Calculated properties

When an N atom (in NH4, which has no bond to the surface; bonded to 4 H; donating 3 H bonds to O) of reacted NH3 (turned into NH4 (with H from the slab, with no bond to the surface)) on AlN(0001) with three OH and one H₂O per four outermost Al atoms, one on each (surface concentration Γ = 1.00 nm⁻²) is calculated with r²SCAN ΔSCF on r²SCAN+rVV10 geometries (remark: not checked against measurements; the slab has an unscreened polarization field; the surface is metastable, as it has a lower form; other products may be lower), the N 1s XPS peak shift in binding energy, referenced to N with 3 bonded H neighbours in NH₃ vapour is 0.50 eV, the ΔBE_initial(N 1s) vs. N bonded to 3 H in NH₃(g) is 2.17 eV and the screening contribution to the N 1s binding energy shift with respect to N bound to 3 H atoms in gaseous NH₃ is -1.67 eV.

When an N atom (bonded to 2 C and Ta; accepting an H bond from O; one of 2 alike) of intact adsorbed Ta(NMe2)5 on amorphous InGaZnO₄ with 6.9 OH groups/nm² (surface concentration Γ = 0.86 nm⁻²) is calculated with r²SCAN ΔSCF on r²SCAN+rVV10 geometries (remark: not checked against measurements; one small patch, and a learned potential made the glass; the surface is metastable, as it has a lower form; at best metastable, as a reacted form is lower), the N 1s binding energy shift with respect to N bonded to 2 C and Ta in gaseous pentakis(dimethylamido)tantalum, average of 5 such atoms is -0.04 eV, the ΔEIS(N 1s) relative to N bonded to 2 C and Ta in gaseous Ta(NMe2)5, averaged over 5 such atoms is 0.91 eV and the final-state (screening) part of the N 1s shift relative to N bonded to 2 C and Ta in gaseous Ta(NMe2)5, a mean over 5 such atoms is -0.95 eV.

We ran HSE06 ΔSCF on r²SCAN+rVV10 geometries on an N atom (bonded to 2 C and Si, and to Hf of the surface) of intact adsorbed SiH3(NEt2) on hydroxylated monoclinic HfO₂ (1̄11) facet with 2.3 terminal OH and 2.3 μ-OH groups per nm² (surface concentration Γ = 0.76 nm⁻²) (remark: not checked against measurements) and found that its core-level N 1s binding-energy shift (relative to N bonded to 2 C and Si in gaseous SiH3(NEt2)) is -0.88 eV.

We ran HSE06 ΔSCF on r²SCAN+rVV10 geometries on an N atom (in a molecule with no bond to the surface; bonded to 2 C and Si; accepting an H bond from O; one of 2 alike) of intact adsorbed SiH2(NMe2)2 on α-cristobalite SiO₂(101) slab with single (Q3) silanols at a coverage of 4.9 nm⁻² (surface concentration Γ = 0.61 nm⁻²) (remark: not checked against measurements) and found that its core-level N 1s binding-energy shift (relative to N bonded to 2 C and Si in gaseous SiH2(NMe2)2) is 0.69 eV.

We ran PBEsol ΔSCF on r²SCAN geometries on In on Ga's site next to Li on Ga's site in wurtzite GaN in P63mc (charge -2, atom: N with 2 Ga at 1.87 Å, 1 Li at 2.00 Å and 1 In at 2.06 Å, 2.0 Å from the defect) (remark: such values missed their lab check) and found that its N 1s core-level shift (CLS) referenced to the ideal bulk crystal is -1.85 eV.

We ran HSE06 ΔSCF on an N atom (bonded to 4 Si at 1.75 to 1.99 Å; 2.8 Å from the defect's centre; 4.2 Å into the amorphous Si3N4 from the interface at the N face (000-1) of Al0.25Ga0.75N) at interstitial H (charge +1; 4.7 Å into the amorphous Si3N4 from the interface at the N face (000-1) of Al0.25Ga0.75N) in a stack of slab of Al₀.₂₅Ga₀.₇₅N with Si₃N₄-covered polar faces (remark: atoms' shifts narrowly missed their lab check; one small model of the interface) and found that its N 1s core-level shift (CLS) referenced to the same atom in the defect-free cell is 2.15 eV.

When an N atom (in C2H6N; bonded to 2 C, and to P of the surface) of reacted Sn(NMe2)4 (split into C6H18N3Sn (on In) and C2H6N (on P)) on InP(110) (clean surface) (surface concentration Γ = 0.68 nm⁻²) is calculated with PBEsol ΔSCF on r²SCAN+rVV10 geometries (remark: not checked against measurements; other products may be lower), the N 1s core-level shift relative to N bonded to 2 C and Sn in gas-phase Sn(NMe2)4 is 0.31 eV.

We ran PBEsol ΔSCF on r²SCAN geometries on Mg on Ga's site next to N on P's site in zinc-blende GaP in F-43m (charge -1, atom: N with 3 Ga at 2.00 Å and 1 Mg at 2.11 Å, part of the defect) (remark: such values missed their lab check; one k-point can split like atoms by about 0.3 eV) and found that its N 1s core-level binding energy shift relative to substitutional N on the P site in charge state 0 is -0.74 eV.

When an N atom (bonded to 4 Ta at 2.03 to 2.38 Å and 1 La at 2.51 Å; bonded to the added La; in the electrode's outer plane) at La on Ta's site (0.8 Å outside the electrode's outer plane) in a stack of amorphous Al₂O₃ film with TaN(001) top and bottom electrodes and 4.8 × 10¹⁴ cm⁻² of extra oxygen is calculated with LAK ΔSCF on r²SCAN geometries (remark: atoms' shifts narrowly missed their lab check; one small model of the interface; the stack has a lower, rebuilt form; includes a wider rearrangement of the stack; atoms move off their sites), the N 1s core-level shift (CLS) referenced to the same atom in the defect-free cell is -0.91 eV.

When an N atom (bonded to 1 Ge at 1.81 Å and 3 Ga at 1.98 to 2.13 Å; bonded to the added Ge; 1.5 Å into the GaN from the interface at the Ga face (0001) of GaN) at a Ga dangling bond (backed by three N) with Ge in place of the Ga (charge +2; 1.3 Å into the GaN from the interface at the Ga face (0001) of GaN) in a stack of Al₂SiO₅/GaN(0001) stack is calculated with HSE06 ΔSCF (remark: atoms' shifts narrowly missed their lab check; one small model of the interface), the N 1s CLS vs. the mean BE in the defect-free GaN interior is 2.07 eV.

When an N atom (bonded to 2 C and Si) of intact adsorbed SiH3(NiPr2) on hydroxylated monoclinic ZrO2(-111), with 4.5 bridging OH per nm² (coverage 0.75 per nm²) is calculated with PBEsol ΔSCF on r²SCAN+rVV10 geometries (remark: not checked against measurements; a bond of the surface opens), the N 1s XPS chemical shift vs. the N atom bonded to 2 C and Si in the free SiH₃(NiPr₂) molecule is -1.68 eV.

When an N atom (bonded to 2 Si at 1.62 to 1.65 Å with an angle of 132°; 3.8 Å from the defect's centre; 2.6 Å into the amorphous Si3N4 from the interface) at a Si dangling bond (backed by two N and one O) with As in place of the Si (charge -2; at the interface) in a stack of SiO₂-covered Si₃N₄ is calculated with r²SCAN ΔSCF on HSE06 geometries (remark: atoms' shifts narrowly missed their lab check; one small model of the interface), the N 1s core-electron binding energy shift (ΔCEBE), zeroed at the interior average of the amorphous Si₃N₄ film without the defect is -2.81 eV.

When Mg on B's site next to Si on B's site in h-BN in P63/mmc (at the measured lattice, charge 0, atom: N with 1 B at 1.39 Å, 1 Si at 1.61 Å and 1 Mg at 1.97 Å, 1.6 Å from the defect) is calculated with PBEsol ΔSCF on r²SCAN geometries (remark: such values missed their lab check), the N 1s core-level shift (CLS) referenced to the ideal bulk crystal is -1.92 eV.

When a gold-for-silicon substitution in beta-Si₃N₄ (charge -3, atom: N with 2 Si at 1.67 to 1.71 Å and 1 Au at 2.05 Å, 2.1 Å from the defect) is calculated with HSE06 ΔSCF on r²SCAN geometries (remark: such values missed their lab check), the N 1s core-level shift relative to the same site in the perfect crystal is -2.74 eV and the N 1s core-level shift with respect to the site-averaged pristine bulk value is -2.64 eV.

When N on O's site next to Y on Zr's site in HfZrO4 in Pc (polar orthorhombic phase, Hf and Zr in alternate (001) planes, charge 0, on the O site with 2 Hf at 2.04 to 2.13 Å and 1 Zr at 2.17 Å, atom: N with 1 O at 1.55 Å, 2 Hf at 2.13 to 2.14 Å, 1 Y at 2.41 Å and 1 Zr at 2.83 Å, part of the defect) is calculated with PBEsol ΔSCF on r²SCAN geometries (remark: such values missed their lab check), the N 1s core-level binding energy shift relative to substitutional N on the O site in charge state -1 is 2.24 eV.

When an N atom (in C6H7N; bonded to 2 H and C, and to Zn of the surface; donating an H bond to S) of reacted aniline (bonded to the surface, from which H2S came loose) on zinc-blende ZnS(110) at one H₂S per top Zn, of which 1/3 have split into SH and H (surface concentration Γ = 0.82 nm⁻²) is calculated with PBEsol ΔSCF on r²SCAN+rVV10 geometries (remark: not checked against measurements; the surface is metastable, as it has a lower form; other products may be lower), the N 1s core-electron binding energy shift ΔCEBE relative to N with 2 H and C as bonded neighbours in aniline vapour is -0.62 eV.

We ran PBEsol ΔSCF on r²SCAN+rVV10 geometries on an N atom (in C4H12NSi; bonded to 2 C and Si, and to Si of the surface) of reacted SiH2(NEt2)2 (split into C4H12NSi (on Si) and C4H10N (on Si)) on bare Si(100) p(2×2) surface with tilted dimers (surface concentration Γ = 0.42 nm⁻²) (remark: not checked against measurements; other products may be lower) and found that its ΔBE(N 1s) relative to N bonded to 2 C and Si in vapor-phase SiH2(NEt2)2 is 1.45 eV.

We ran r²SCAN ΔSCF on a defect pair of a nitrogen-for-oxygen substitution and a silicon-for-yttrium substitution in bixbyite Y₂O₃ (charge +2, on the Y site with 6 O at 2.25 to 2.33 Å, atom: N with 1 O at 1.60 Å, 1 Si at 1.74 Å and 2 Y at 2.41 to 3.05 Å, part of the defect) (remark: such values missed their lab check) and found that its N 1s core-level binding energy shift relative to substitutional N on the O site in charge state -1 is 4.40 eV, its N 1s initial-state CLS vs. N_O (q = -1) is 3.77 eV and its final-state component of the N 1s CLS (vs. N_O with q = -1) is 0.63 eV.

We ran PBEsol ΔSCF on r²SCAN+rVV10 geometries on an N atom (bonded to 2 C and Ta, and to Al of the surface; N-C 1.49 Å, N-Ta 2.22 Å, N-surface Al 1.99 Å) of intact adsorbed Ta(NMe2)5 on bare α-Al2O3(0001) (coverage 0.73 per nm²) (remark: not checked against measurements; partly dissociated, with a bond stretched by over 18%; at best metastable, as a reacted form is lower) and found that its N 1s binding energy shift with respect to N bonded to 2 C and Ta in gaseous pentakis(dimethylamido)tantalum, average of 5 such atoms is 1.36 eV.

When an N atom (in C2H6N; bonded to 2 C, and to 2 Re of the surface) of the adsorbed product of the step SiMe3(NMe2) → SiMe3* + NMe2* on bare Re(0001) (coverage 0.95 per nm²) is calculated with r²SCAN ΔSCF on r²SCAN+rVV10 geometries (remark: not checked against measurements; the product may have lower forms), the core-level N 1s binding-energy shift (relative to N bonded to 2 C and Si in gaseous SiMe3(NMe2), after adding the adsorbate-free surface's work function) is -0.23 eV, the N 1s BE shift (initial-state only, adsorbate-free surface WF added, vs. N bound to 2 C and Si in TMSDMA gas) is 2.81 eV and the N 1s final-state shift relative to N bonded to 2 C and Si in gas-phase DMATMS (vacuum-referenced by adding the adsorbate-free surface's work function) is -3.04 eV.

We ran HSE06 ΔSCF on r²SCAN geometries on a defect pair of a nitrogen-for-arsenic substitution and a selenium-for-arsenic substitution in zinc-blende GaAs in F4̄3m, No. 216 (charge +1, atom: N with 4 Ga at 2.03 to 2.09 Å, part of the defect) (remark: such values missed their lab check; one k-point can split like atoms by about 0.3 eV) and found that its N 1s core-level binding energy shift relative to substitutional N on the As site in charge state 0 is 0.29 eV.

We ran RPBE ΔSCF on r²SCAN+rVV10 geometries on an N atom (in C6H18N3Zr; bonded to 2 C and Zr; accepting an H bond from N; one of 3 alike) of the adsorbed product of the step N-H* + Zr(NMe2)4 → N-Zr(NMe2)3* + HNMe2 on (111) surface of TiN with a full NH overlayer where the next nitrogen layer would lie (surface concentration Γ = 1.08 nm⁻²) (remark: not checked against measurements; an idealized termination; the product may have lower forms; the hole is probably overscreened in this small cell) and found that its N 1s binding energy plus the adsorbate-free surface's work function, minus the 1s binding energy of N bonded to 2 C and Zr in gas-phase Zr(NMe2)4 is -2.42 eV.

When an N atom (bonded to 4 Ta at 2.02 to 2.15 Å; 2.7 Å from the defect's centre; 0.4 Å into the electrode from the electrode's outer plane) at interstitial N (1.6 Å into the amorphous HfO2 from the electrode's outer plane) in a stack of amorphous HfO₂ film with TaN(001) top and bottom electrodes and 4.8 × 10¹⁴ cm⁻² of extra oxygen is calculated with LAK ΔSCF on r²SCAN geometries (remark: atoms' shifts narrowly missed their lab check; one small model of the interface; the stack has a lower, rebuilt form; includes a wider rearrangement of the stack), the N 1s core-level shift (CLS) referenced to the same atom in the defect-free cell is -1.07 eV.

When an N atom (in C8H25N4Ti; bonded to 2 C and Ti; accepting an H bond from O; one of 3 alike) of reacted Ti(NMe2)4 (turned into C8H25N4Ti (with H from the slab, on O)) on hydroxylated (001) surface of anatase TiO₂ with 4.7 terminal OH groups per nm² (surface concentration Γ = 0.78 nm⁻²) is calculated with r²SCAN ΔSCF on r²SCAN+rVV10 geometries (remark: not checked against measurements; the real surface's full reconstruction is left out; other products may be lower), the N 1s core-electron binding energy shift ΔCEBE relative to N with 2 C and Ti as bonded neighbours in Ti(NMe2)4 vapour is 0.66 eV, the initial-state part of the N 1s shift (relative to N bonded to 2 C and Ti in gaseous Ti(NMe2)4) is 1.71 eV and the final-state (screening) part of the N 1s shift (relative to N bonded to 2 C and Ti in gaseous Ti(NMe2)4) is -1.05 eV.

When an N atom (bonded to 1 N at 1.52 Å and 3 Ga at 2.02 to 2.10 Å; 1.6 Å from the defect's centre; 6.4 Å into the GaN from the interface at the N face (000-1) of GaN) at a Ga vacancy (charge +3; 6.1 Å into the GaN from the interface at the Ga face (0001) of GaN) in a stack of Al₂O₃/GaN(0001) stack is calculated with HSE06 ΔSCF (remark: atoms' shifts narrowly missed their lab check; one small model of the interface; the glass has partly ordered; atoms move off their sites), the N 1s core-level shift (CLS) referenced to the same atom in the defect-free cell is 2.16 eV.

We ran PBEsol ΔSCF on r²SCAN geometries on an N atom (bonded to 5 Ti at 2.04 to 2.09 Å; 2.7 Å from the defect's centre; 2.2 Å into the electrode from the electrode's outer plane) at Si on Ti's site (0.5 Å outside the electrode's outer plane) in a stack of monoclinic HfO₂(010) sandwiched between TiN(001) electrodes (remark: atoms' shifts narrowly missed their lab check; one small model of the interface; the stack has a lower, rebuilt form) and found that its N 1s core-level shift (CLS) referenced to the same atom in the defect-free cell is -0.43 eV, its initial-state contribution to the N 1s core-level shift relative to the same atom without the defect is -0.42 eV and its final-state contribution to the N 1s core-level shift relative to the same atom without the defect is -0.01 eV.